Calculated properties

The (100) surface of TaMo2 (Fmmm) (4.8 Å film) was studied in PBEsol, where its mean NN distance equals 2.515 Å, its vertical distance between the film's topmost and bottommost nuclei equals 2.978 Å and its minimum distance between any two atoms equals 2.456 Å.
Within r2SCAN, neutral O_i in orthorhombic Ag5CuSn2 (Pmm2) (32-atom host supercell, chemical potentials taken from the elemental phases) (remark: doubtful: it includes the strain energy of another functional's geometry) is found to have an E_form of -0.4 eV.